Computed values

Task: estimate the HSE06 on r2SCAN geometries result for an O atom (bonded to 1 In, 1 Ga and 1 Zn; 3.41 Å from the defect) at interstitial H (charge -1; as a hydroxyl; nearest metals In at 2.7 Å, In at 2.8 Å, In at 2.8 Å, Ga at 2.9 Å and Zn at 3.3 Å) in a-InGaZnO (In:Ga:Zn = 3:1:2) (remark: such values missed their lab check; a learned potential made the glass; it may ionize in a larger cell; metals trap two of the electrons, and in HSE06 such forms are almost never as stable as charge +1).
Answer: ¹⁷O QCC (C_Q) 6.57 MHz

Q: What does r²SCAN give for a Zn atom (bonded to 4 O at 1.90 to 2.11 Å) in amorphous InGaZnO4 quenched at 3 K/ps (defect-free, melt-quenched sample 1) (remark: such values missed their lab check; a learned potential made the glass)?
A: The nuclear quadrupole coupling constant C_Q of ⁶⁷Zn is 25.4 MHz and the η (EFG) is 0.66.

Q: What does r2SCAN+rVV10 give for initially unmodified, bare monoclinic HfO2(-111) in which 10.7 O per square nanometre have each given way to 2 F (1.31 nm^2 surface supercell) (remark: a rebuilt layer, which a real surface needn't reach)?
A: The mean q_Bader(Hf) before modification, lifted surface Hf bonded to 6 added F atoms is 2.69 e and the ⟨q_Bader⟩ after modification, lifted surface Hf bonded to 6 added F is 2.87 e.

Task: estimate the HSE06 on r2SCAN geometries result for an In atom (bonded to 5 O; 3.91 Å from the defect) at interstitial H (charge -1; as H on metal; nearest metals Zn at 1.7 Å, Zn at 1.7 Å, In at 2.7 Å, In at 3.0 Å and Zn at 3.0 Å) in amorphous In-Zn-O with In:Zn = 1:5 (remark: such values missed their lab check, which had only other elements; a learned potential made the glass; usually not the lowest form at this charge).
Answer: ¹¹⁵In quadrupolar coupling constant C_Q 109 MHz

Q: What does r²SCAN give for an O atom (of a hydroxyl; neighbours Ga at 1.89 Å (which has 4 O), In at 2.31 Å (6 O); H at 1.003 Å; 1.0 Å from the defect) at interstitial H (charge -1; as a hydroxyl; nearest metals Ga at 2.3 Å, In at 2.5 Å, Ga at 2.6 Å, In at 2.8 Å and Ga at 2.9 Å) in a-InGaZnO (In:Ga:Zn = 1:2:1) (remark: not checked against measurements; a learned potential made the glass; it may ionize in a larger cell; metals trap two of the electrons, and in HSE06 such forms are almost never as stable as charge +1; includes a lasting rearrangement of the glass; without the cell's charged background, about 0.2 eV higher per unit of positive charge; with the core hole its sign may differ)?
A: The O 1s BE shift (initial state only) vs. mean O BE of the defect-free film is 0.70 eV and the O 1s binding energy shift without final-state effects, relative to the same atom in the absence of the defect is 0.31 eV.

Q: What does PBE0-D3(BJ) on r2SCAN+rVV10 geometries give for the reaction Si-F + NH3 → Si-NH2 + HF of one molecule with one Si-F bond in fluorine-doped silicate glass (SiOF) with 7 at% F (Si36F8O68 supercell) (minimum encountered when sampling such bonds) (remark: barely checked against measurements; the glass is a bond-switching model; probably about 0.2 eV too low, to judge by coupled cluster on molecules)?
A: The energy of the transition state with respect to the separated reactants (free molecule and glass) is 0.54 eV.

Q: What does r2SCAN-D4//ωB97X-D3(BJ) give for dissociative electron attachment to gas-phase Zr(NH2)4 forming NH2⁻ and Zr(NH2)3 (remark: not checked against measurements)?
A: The 0 K thermochemical threshold energy is 3.48 eV.

Task: estimate the r2SCAN + dilute-defect thermodynamics with r2SCAN vibrations result for Al vacancy in Zr4Al3 (P6/mmm) (remark: this method missed its lab check on diffusion in compounds; uses lower magnetic states in which it wasn't relaxed).
Answer: log10 of the equilibrium defect concentration per lattice site at 400 °C in the stoichiometric crystal -15.6, lg cd at thermal equilibrium, 400 °C, +0.2 at.% Al off stoichiometry, cd per lattice site -20.3 and lg cd at thermal equilibrium, 400 °C, +0.2 at.% Zr off stoichiometry, cd per lattice site -10.9

Task: estimate the r2SCAN on HSE06 geometries result for yttrium at the silicon position (Y_Si) in beta-Si3N4 (charge +1, spin 1, about Cs symmetry, nucleus: Si with 4 N at 1.69 to 1.78 Å, 1.78 Å from the atom with the most spin).
Answer: atomic spin population (Voronoi partitioning) -0.007 electrons

Q: What does rev-vdW-DF2//r2SCAN+rVV10 give for the reaction O-HfCl3* + MeOH → O-HfCl2(OMe)* + HCl (co-reactant's ligand exchange; following O-H* + HfCl4 → O-HfCl3* + HCl; the grafted Hf is bonded to one O and one OH of the surface) on α-cristobalite SiO2(101) with 4.9 Q3 silanols (single Si-OH) per nm² (periodic surface cell, 1.63 nm²) (remark: r2SCAN+rVV10 missed its lab check on barriers)?
A: The energy barrier measured from the adsorbed state is 0.96 eV, the saddle-point energy relative to the separated reactants is -0.12 eV, the Ea,rev (from adsorbed products) is 0.11 eV and the energetic span of the reaction path, desorption included (largest rise from any state to a later one) is 1.20 eV.

Task: estimate the RPBE result for the (41-51) twin boundary in hcp Ru (remark: not checked against measurements).
Answer: work of separation of the interface 3.87 J m-2

Q: What does PBEsol give for Ir_Rh at the 60° 1/2⟨110⟩ dislocation in Rh (Fm-3m, No. 225) (b = 1/2⟨110⟩, ξ ∥ ⟨110⟩, (111) glide plane, defect repeated periodically every 8.0 Å along the line)?
A: The nearest-neighbor distance of Ir in the bulk is 2.67 Å and the net charge on the iridium atom from Löwdin population analysis, in the bulk is 0.24 e.

Task: estimate the HSE06-D3(BJ)//r2SCAN+rVV10 with a CCSD(T) cluster correction result for the etch step (*Si)2(*SiH)Si(NH2) + HF(g) + H2O(g) → (*Si)2(*SiH)SiF + H2O(g) + NH3(g) (HF replacing NH2, with H2O as the proton's relay) on Si(100)-(2×1), with one NH2 and one H on each dimer, and every NH2 on the same side of the row (1.18 nm² cell) (remark: not checked against measurements).
Answer: energy of co-adsorption of both molecules prior to reaction (exothermic negative) -1.21 eV, E_rxn (non-interacting products minus non-interacting reactants) -0.78 eV, ΔE (separated reactants → adsorbed products) -1.49 eV and total desorption energy of the two gaseous products 0.70 eV

Task: estimate the scalar-relativistic r2SCAN result for a pair of neutral Te and Ba atoms in vacuum (lowest-lying state found, classical elastic scattering, repulsive part of the interaction, Te initially at rest, vs. Ba lab kinetic energy) (remark: not checked against measurements).
Answer: cross-section for nuclear stopping at an energy of 208 eV 676 eV Å², cross-section for nuclear stopping at an energy of 623 eV 1240 eV Å², cross-section for nuclear stopping at an energy of 2076 eV 2260 eV Å² and cross-section for nuclear stopping at an energy of 6229 eV 3570 eV Å²

Q: What does ωB97M-V//PBE0-D3(BJ) give for the gas-phase reaction BH3 + H2O → BH2(OH) + H2?
A: The ΔH_298K for the reaction is -134.0 kJ/mol, the reaction Gibbs free energy at 298 K and 1 bar is -129 kJ/mol, the reaction Gibbs free energy at 500 K and 1 bar is -126 kJ/mol and the reaction Gibbs free energy at 700 K and 1 bar is -124 kJ/mol.

Q: What does ωB97M-V/SMD//B3LYP-D4 give for the first intermediate for Si-O bond breaking with aqueous NH2O⁻ as the etching species (SiO2 represented by the Si(OSiH3)2(OH)-OSiH3 cluster) (3 further explicit waters, etchant at 1 mol/L, associative path; at this point: adduct)?
A: The bond order (Wiberg) of the Si–O linkage to the departing fragment is 0.63, the IAO-derived charge of the silicon center is 1.84 e and the IAO-derived partial atomic charge on the O being displaced is -1.01 e.